compound	space group	functional	result
LaSc₅In₃ intermetallic	P-62m	r2SCAN meta-GGA	average partial charge on lanthanum by Bader partitioning 0.53 e; average partial charge on scandium by Bader partitioning 1.25 e; average partial charge on indium by Bader partitioning -2.26 e
titanium niobium carbide (Ti₂NbC₂)	C2/c	r2SCAN meta-GGA	average partial charge on titanium by Bader partitioning 1.46 e; average partial charge on niobium by Bader partitioning 1.15 e; average partial charge on carbon by Bader partitioning -2.03 e
Cs2ZrBi2	Ibam	r²SCAN+rVV10	average partial charge on cesium by Bader partitioning 0.72 e; average partial charge on zirconium by Bader partitioning 1.44 e; average partial charge on bismuth by Bader partitioning -1.44 e
Sc4GaO	Cmcm	r2SCAN meta-GGA	average partial charge on scandium by Bader partitioning 0.98 e; average partial charge on gallium by Bader partitioning -2.33 e; average partial charge on oxygen by Bader partitioning -1.59 e